[DFT (PBEsol)] BaPbNb2O6 in P4/mmm, P4/mmm order with 33% unlike pairs: theoretical band gap = 0.00 eV
[PBE0@PBE] ordered Mg0.5Zn0.5O in Pmm2, orthorhombic: theoretical band gap = 4.69 eV; vs experimental value: Mg0.5Zn0.5O (alloy): band gap = 4.5 eV (film)
[DFT (r2SCAN)] Mn4CuLiS8 in F-43m, cubic: theoretical band gap = 0.00 eV
[AM05] cubic double perovskite WMnSr2O6 in Fm-3m, cubic: theoretical band gap = 0.00 eV